{"compound": "Lu₃PtAu₂Sn₃", "space_group": "#44", "method": "DFT-PBEsol", "G [GPa]": 44, "Young modulus [GPa]": 114}
{"compound": "Cs2LiTaO4", "space_group": "Fddd", "method": "r2SCANh", "volume [Å3/atom]": 22}
{"compound": "DyMg₂Zn", "space_group": "#216", "method": "r2SCAN, Reuss's bound at 300 K", "bulk modulus (Reuss bound) at room temperature calculated with r²SCAN [GPa]": 49.5}
{"compound": "Ag₃Au₂In", "space_group": "#12", "method": "DFT (r2SCAN)", "crystal density [g/cm3]": 12.78, "energy above the lowest-energy combination of other phases [meV atom⁻¹]": 21, "cohesion energy [eV per atom]": 3.09, "electronic DOS g(EF) [per eV per atom]": 0.28}
{"compound": "CaLaAgSeS₂", "space_group": "#62", "method": "DFT (r2SCAN)", "computed Eg [eV]": 0.9}
{"compound": "Cs₂CuSbSe₄", "space_group": "#70", "method": "DFT (r2SCAN)", "volume [Å3/atom]": 35}
{"compound": "YInRh₂O₆", "space_group": "#26", "method": "revTPSS", "volume [Å3/atom]": 11}
{"compound": "Li₂TiO₃", "space_group": "#44", "experimental value": "Li2TiO3 (C2/c): formation enthalpy -1670.7 kJ/mol, or -2.8859 eV/atom (298.15 K)", "method": "r2SCAN+U", "E_form [eV per atom]": -2.9}
{"compound": "CoAlO3", "space_group": "R-3", "method": "DFT (r2SCAN)", "volume [Å3/atom]": 9}
{"compound": "Ti₉SiO₂₀", "space_group": "#65", "method": "r2SCANh", "electronic part of the relative permittivity (εel)": 6.08, "lowest zone-centre optical mode frequency [cm⁻¹]": -72, "frequency of the highest optical mode at the Γ point (LO–TO splitting included) [cm⁻¹]": 847}
{"compound": "KNi₂CoO₆", "space_group": "#63", "system": "temperature: 300", "method": "Boltzmann equation in r2SCAN+U", "κl,avg (300 K, phonon BTE, r2SCAN+U) [W/m·K]": 36.54, "lattice thermal conductivity along the least conductive direction at room temperature (r2SCAN+U) [W/m·K]": 2.01, "ratio of the largest to the smallest principal lattice thermal conductivity at room temperature in r2SCAN with a Hubbard U correction": 28.5, "mode-averaged phonon linewidth normalized by frequency at room temperature in r2SCAN with a Hubbard U correction [%]": 0.6, "relative contribution of phonon coherences to the lattice thermal conductivity at room temperature (BTE, r2SCAN+U) [%]": 1.40}
{"compound": "SOF2", "space_group": "Cm", "method": "the Bethe-Salpeter equation for an X-ray absorption spectrum (on r2SCAN's bands)", "S K-edge XANES first-peak cross section (BSE) [Mb]": 0.72}
{"compound": "(1 1 1) VWC surface", "space_group": "#18", "method": "DFT (r2SCAN)", "specific surface energy [J/m2]": 3.0}
{"compound": "Cs5Rb4AuO", "space_group": "Cmcm", "method": "DFT (r2SCAN)", "remark": "the magnetic order is undecided", "magnetization M [μ_B/atom]": 0.0}
{"compound": "Cs₂AgNiO₄", "space_group": "#38", "method": "r2SCAN+U", "volume [Å3/atom]": 23}
{"compound": "Ge9Si", "space_group": "I-4", "system": "temperature: 300", "method": "DFT (r2SCAN)", "LTC in the direction of easiest heat flow at room temperature from the phonon Boltzmann equation at the r2SCAN level [W/m·K]": 41.88, "r2SCAN-BTE orientationally averaged lattice thermal conductivity at room temperature in the isotopically pure limit [W/m·K]": 46.05, "four-phonon scattering fraction for heat-carrying modes at room temperature from the Boltzmann transport equation with r2SCAN [%]": 6.4, "phonon MFP at 50% of cumulative κL at room temperature from the Boltzmann transport equation with r2SCAN [nm]": 448.1, "lattice thermal conductivity κa at room temperature from r2SCAN BTE calculations [W/m·K]": 41.88, "lattice thermal conductivity along the b axis at room temperature (BTE, r2SCAN) [W/m·K]": 41.88}